First-principles data

Crystal & Symmetry & Theory & Result \\
\hline
CsCuZnTe$_{2}$ & Cmme & r2SCAN + SOC & magnitude of the valence-band spin splitting 0.00 meV; linear spin-splitting coefficient for holes 0.00 eV Å; CB spin splitting 0.00 meV; linear spin-splitting coefficient of the conduction band 0.00 eV Å \\
K$_{2}$TiSi$_{6}$O$_{15}$ & P2$_{1}$ & r2SCAN + SOC & magnitude of the valence-band spin splitting 0.00 meV; CB spin splitting 1 meV \\
TlAgTiF$_{6}$ & P3 & r2SCAN + SOC & magnitude of the valence-band spin splitting 21 meV; CB spin splitting 0.00 meV \\
AcSeS & P2$_{1}$/c & r2SCAN + SOC & magnitude of the valence-band spin splitting 0.00 meV; linear spin-splitting coefficient for holes 0.00 eV Å; CB spin splitting 0.00 meV; linear spin-splitting coefficient of the conduction band 0.00 eV Å \\
Ba$_{3}$Ge$_{2}$As$_{4}$ & C2/c & r2SCAN + SOC & magnitude of the valence-band spin splitting 0.00 meV; linear spin-splitting coefficient for holes 0.00 eV Å; CB spin splitting 0.00 meV; linear spin-splitting coefficient of the conduction band 0.00 eV Å \\
LiAg2PO4 & I-4 & r2SCAN + SOC & magnitude of the valence-band spin splitting 23 meV; CB spin splitting 0.00 meV \\
Na$_{3}$Rh$_{3}$TiS$_{8}$ & R$\bar{3}$m & r2SCAN + SOC & magnitude of the valence-band spin splitting 0.00 meV; linear spin-splitting coefficient for holes 0.00 eV Å; CB spin splitting 0.00 meV; linear spin-splitting coefficient of the conduction band 0.00 eV Å \\
Pd(AsF6)Br & P1 & r2SCAN + SOC & magnitude of the valence-band spin splitting 10 meV; CB spin splitting 6 meV; linear spin-splitting coefficient of the conduction band 0.60 eV Å \\